Calculated properties

| Compound | Space group | Method | Remark | Calculated VBM–CBM gap [eV] |
|---|---|---|---|---|
| ordered Fe₂Se₁.₅S₁.₅ | R32 | v2-sregTM | - | 0.00 |
| intermetallic V₂CrRh₅ | Amm2 | r2SCAN meta-GGA | not the ground state | 0.00 |